Q: What does DFT (PBEsol) give for Br1 La1 O2 Sr1 [No. 107]?
A: The ΔH<sub>f</sub> is -3.01 eV per atom.

When GeP (tetragonal high-pressure phase (distorted NaCl), quenched, I4mm) is measured, the density is 4.9 g/cm³ (X-ray density).
Task: estimate the rev-vdW-DF2 result for germanium monophosphide [No. 164].
Answer: ρ 4.241 g/cm³, mean distance to the closest neighbouring atom 2.383 angstrom, lattice parameter along the a axis 3.711 angstrom, length of lattice vector c 6.802 angstrom and mean Ge-site bond distance (CN = 4) 2.409 angstrom

Task: estimate the DFT (r2SCAN) result for Mn<sub>3</sub>Cu<sub>2</sub>IrSi<sub>6</sub> (manganese copper iridium silicide) [No. 12].
Answer: ΔH<sub>f</sub> -0.02 eV per atom

Task: estimate the r2SCAN+D3(BJ) result for Nb1 S2 Se2 Ta1 [No. 12].
Answer: volume per atom 20.8 Å³ per atom

Task: estimate the EAM (force field) result for the Co-Pt-Ni compound CoPt<sub>2</sub>Ni<sub>8</sub> [No. 12] (-0.5% (010) biaxial strain).
Answer: volume per atom 11.3 Å³ per atom

Q: What does DFT (PBEsol) give for Ba<sub>2</sub>BiBr (barium bismuth bromide) [No. 166]?
A: The hole eff. mass (directional harmonic avg.) is 0.406 m_e, the polycrystalline shear modulus in the Voigt-Reuss-Hill approximation is 12.45 GPa, the VRH Young's modulus is 31.39 GPa, the elastic stiffness constant C<sub>11</sub> is 43.94 GPa and the elastic stiffness constant C<sub>12</sub> is 15.57 GPa.

Task: estimate the vdW-DF-C09 result for RuCoSi [P4/nmm].
Answer: DOS near E<sub>F</sub> (about ±0.2 eV) 1.357 states/eV per atom and largest local magnetic moment (spin contribution) 0.001 μ_B

Q: What does WC give for Ba2 Bi1 Li2 Sb1 [No. 187]?
A: The electron effective mass is 0.32 m_e.

Task: estimate the CHGNet 0.3.0 (machine-learned potential) result for KSmO<sub>2</sub> (potassium samarium oxide) [No. 166] (+2.25% strain along [11-20], no Poisson relaxation).
Answer: strain-induced change in total energy 4.456 meV atom⁻¹ and tension-positive uniaxial stress 3.486 GPa

Task: estimate the DFT (r2SCAN) result for an atomically thin sheet of cadmium difluoride.
Answer: ΔH<sub>f</sub> -2.34 eV per atom

Q: What does DFT (LDA) give for Ag5Si [P-62m]?
A: The DOS near E<sub>F</sub> (about ±0.2 eV) is 0.349 states/eV per atom.

Task: estimate the PET-MAD-S 1.6 (machine-learned potential) result for Na2TlInBr4 [Imma].
Answer: volume per atom 31.4 Å³ per atom

Task: estimate the MACE-MPA-0 (machine-learned potential) result for KBiNb2O6 [I-42m].
Answer: volume per atom 13.5 Å³ per atom

Q: What does DFT (r2SCAN) give for AuNi2Sn3 [P63/mmc]?
A: The ΔH<sub>f</sub> is -0.21 eV per atom.

Q: What does DFT (r2SCAN) give for Ba<sub>2</sub>Pd<sub>6</sub>GaAs (barium palladium gallium arsenide) [No. 166] (ε_[0001] = -1%, uniaxial) (remark: doubtful: the average over energy may be far from the value at the Fermi level itself, and can even change the other way)?
A: The DOS near E<sub>F</sub> (about ±0.2 eV) is 0.283 states/eV per atom.

Task: estimate the DFT (r2SCAN) result for La4Bi3Te [P2/c].
Answer: DOS near E<sub>F</sub> (about ±0.4 eV) 0.352 states/eV per atom

Task: estimate the DFT (r2SCAN) result for the Y-Pd-Pt-Al compound Y<sub>4</sub>PdPtAl<sub>2</sub> [No. 25].
Answer: ΔH<sub>f</sub> -0.80 eV per atom

Q: What does DFT (r2SCAN) give for the Pd-Ag-Au compound Pd<sub>8</sub>AgAu [No. 10]?
A: The ρ is 12.48 g/cm³, the mean distance to the closest neighbouring atom is 2.766 angstrom, the lattice parameter along the a axis is 4.824 angstrom, the lattice parameter b is 2.789 angstrom, the length of lattice vector c is 11.54 angstrom and the β (conventional cell) is 97.93 °.

Task: estimate the DFT (PBEsol) result for the Mn-Co-In compound MnCo<sub>2</sub>In [No. 225] (lattice parameters set to MnCo<sub>2</sub>Al values).
Answer: DOS near E<sub>F</sub> (about ±0.2 eV) 0.553 states/eV per atom, average band velocity magnitude at E<sub>F</sub> 2.281 10⁵ m/s, spin polarization near the Fermi level 71.14 %, polycrystalline shear modulus in the Voigt-Reuss-Hill approximation 109.9 GPa, VRH Young's modulus 297.8 GPa and elastic stiffness constant C<sub>11</sub> 409.3 GPa

Q: What does DFT (PBEsol) give for As1 In8 P3 Sb2 [No. 6]?
A: The minimum optical phonon frequency ω<sub>min</sub> at the Γ point (imaginary modes negative) is 37.89 cm-1.

Measurements on V2O3 (R-3c) find an ordered moment of 1.2 μB (for V).
Task: estimate the mTASK result for corundum-type divanadium trioxide.
Answer: DOS near E<sub>F</sub> (about ±0.2 eV) 0.247 states/eV per atom, spin polarization near the Fermi level 100 % and largest local magnetic moment (spin contribution) 2.079 μ_B

Task: estimate the SCAN+rVV10 result for Br4 Ge1 Pb1 [No. 5].
Answer: ΔH<sub>f</sub> -0.94 eV per atom

Q: What does WC give for Rb<sub>2</sub>SrSn<sub>2</sub>S<sub>4</sub> (rubidium strontium tin sulfide) [No. 12]?
A: The electron effective mass is 0.41 m_e.

Task: estimate the rSCAN result for MgCdO2 [P4/mmm].
Answer: calculated smallest valence-to-conduction band gap at the same k-point 2.719 eV